Within DFT (LDA), Ni7PdCu4Sn4 in Pmmm (remark: doubtful: it includes the strain energy of another functional's geometry) is found to have a formation energy referenced to the Pmmm phases of Pd2CuSn and Ni2CuSn of 13.75 meV atom⁻¹.